Computed values

| compound | space group | theory | result |
|---|---|---|---|
| MgGaBO₄ | Cmcm | r²SCAN | electron mass (along c) 0.30 m_e; electron mass (along b) 0.49 m_e; electron mass (along a) 0.52 m_e |
| Cs₃Cr₂H₉ | P6₃/mmc | r²SCAN | electron mass (in the ab plane) 6.5 m_e; electron mass (along c) 4.8 m_e |
| HgBeTe2 | Cm | r2SCAN+rVV10 | electron mass (along c) 0.16 m_e; electron mass (along b) 0.24 m_e; electron mass (normal to the bc plane) 0.51 m_e |
| Gd4OsBr4 | C2/c | r2SCAN+rVV10 | electron mass (along c) 0.80 m_e; electron mass (normal to the bc plane) 6.9 m_e; electron mass (along b) 9.6 m_e |
| Tl₂Ag₂PtO₆ | C2/m | r²SCAN | electron mass (at 17° from the normal to the ab plane) 0.40 m_e; electron mass (along b) 0.59 m_e; electron mass (at 17° from a) 0.78 m_e |
| ZrV₃O₉ | Cc | r2SCAN+U | electron mass (at 2° from c) 1.1 m_e; electron mass (at 2° from the normal to the bc plane) 1.3 m_e; electron mass (along b) 1.6 m_e |
| IrCdTlH₆ | P312 | r²SCAN | electron mass (in the ab plane) 0.46 m_e; electron mass (along c) 0.44 m_e |
| Ag₂GaSbSe₄ | I4̄ | r2SCAN+rVV10 | electron mass (in the ab plane) 0.66 m_e; electron mass (along c) 0.42 m_e |
| C₁₂H₉Cl₄N₂O₂ | P1̄ | r2SCAN+rVV10 | electron mass (at 9° from a) 4.7 m_e; electron mass (at 14° from [110]) 15 m_e |
| Mg₃Mn₃O₄(BO₃)₂ | P1 | r2SCAN+U | electron mass (at 7° from b) 4.0 m_e; electron mass (at 20° from a) 5.6 m_e; electron mass (at 18° from the normal to the ab plane) 17 m_e |
| CuAuAl₂Te₄ | Pmn2₁ | r2SCAN+rVV10 | electron mass (along a) 0.13 m_e; electron mass (along c) 0.17 m_e; electron mass (along b) 0.20 m_e |
| RaWN3 | C2/m | r²SCAN | electron mass (along b) 1.1 m_e; electron mass (at 8° from a) 9.0 m_e; electron mass (at 8° from the normal to the ab plane) 40 m_e |
| CsK2(O2)3 | P6/mmm | r²SCAN | electron mass (in the ab plane) 2.3 m_e |
| CsAg₂PSe₄ | I222 | r2SCAN+rVV10 | electron mass (along c) 0.58 m_e; electron mass (along b) 0.84 m_e; electron mass (along a) 1.5 m_e |
| Fr4TlF5 | I4 | r²SCAN | electron mass (in the ab plane) 1.5 m_e; electron mass (along c) 1.4 m_e |
| CuMgPu2O8 | Cmmm | r²SCAN | electron mass (along a) 1.1 m_e; electron mass (along b) 1.6 m_e; electron mass (along c) 3.2 m_e |
| AgBePO₄ | I4̄ | r²SCAN | electron mass (in the ab plane) 0.53 m_e; electron mass (along c) 0.55 m_e |
| LiGaCl₃ | Pnma | r²SCAN | electron mass (along b) 1.7 m_e; electron mass (along c) 1.8 m_e; electron mass (along a) 17 m_e |
| AgHgSI | P212121 | r2SCAN+rVV10 | electron mass (along a) 0.23 m_e; electron mass (along c) 0.35 m_e; electron mass (along b) 0.36 m_e |
| Ba₂CaMoO₆ | C2/m | r²SCAN | electron mass (along b) 0.92 m_e; electron mass (at 4° from c) 0.94 m_e; electron mass (at 4° from the normal to the bc plane) 1.1 m_e |
| NaMgTiCl6 | C2/c | r2SCAN+U | electron mass (along a) 5.5 m_e; electron mass (along b) 7.4 m_e |
| dolomite-type SrSn(BO3)2 | R-3 | r²SCAN | electron mass (in the ab plane) 0.55 m_e; electron mass (along c) 1.1 m_e |
| TlAgFe₂Cl₈ | R3̄ | r2SCAN+U+rVV10 | electron mass (in the ab plane) 13 m_e; electron mass (along c) 49 m_e |
| RbSnSeS₂ | P1̄ | r2SCAN+rVV10 | electron mass (at 14° from c) 0.31 m_e; electron mass (at 22° from [110]) 1.1 m_e; electron mass (at 12° from [1−10]) 1.5 m_e |